{"compound": "Mg2CdZnSe2S2", "space_group": "Amm2", "method": "OFR2", "hole effective mass (harmonic mean over directions) [m_e]": 0.465, "energy of mixing ΔE_mix (reference states: Mg₂CdZnSe₄ and Mg₂CdZnS₄, both in space group Amm2) [meV per atom]": 7.636}
{"compound": "monoclinic ordered In₀.₇₅Al₀.₂₅N", "space_group": "Pm, #6", "method": "r2SCAN meta-GGA", "avg. NN distance at the N site (4 neighbors) [Å]": 2.100}